First-principles data

Hg3SO6 [P3121], +2.4% biaxial strain in the (0001) plane, other dimensions held; r2SCAN+D3(BJ); avg. NN distance r_NN 1.808 angstrom; shortest O–neighbor distance in the first coordination shell 1.477 angstrom; longest O bond length in the first coordination shell 2.169 angstrom